Within DFT (r2SCAN), RuVNb (space group P4/nmm) is found to have an interband ε2 (0.5 eV) of 95, an interband ε2 (0.75 eV) of 58, an interband ε2 (1 eV) of 49, an interband ε2 (1.25 eV) of 39, an interband ε2 (1.5 eV) of 32 and an interband ε2 (2 eV) of 31. Al<sub>4</sub>Zn<sub>3</sub>AuCa<sub>2</sub> (space group P-4m2) was studied in DFT (r2SCAN), where its interband ε2 (3 eV) equals 15 and its interband ε2 (5 eV) equals 4.8.